According to PBEsol, ordered CdTe$_{0.75}$Se$_{0.25}$ (#215) has an atomic volume of 32.3 Å³ per atom.
At the LDA level, Ta at the Ca position in Ba$_4$SrCa$_2$ (#166) (25% Ta) shows a density of states N(E) averaged over approximately E$_F$ ± 0.4 eV of 1.679 states/eV per atom.
At the PET-OMat-S (machine-learned potential) level, Pt$_8$Cu (#139) shows a G$_H$ of 57.00 GPa, an E$_{VRH}$ of 157.9 GPa, a c$_{11}$ of 318.7 GPa, a c$_{12}$ of 165.0 GPa, a c$_{13}$ of 204.1 GPa and a c$_{33}$ of 273.9 GPa.
According to r2SCAN, TaVMn (#74) has a unit cell dimension a of 4.954 Å, a b of 4.994 Å and a c lattice constant of 6.731 Å.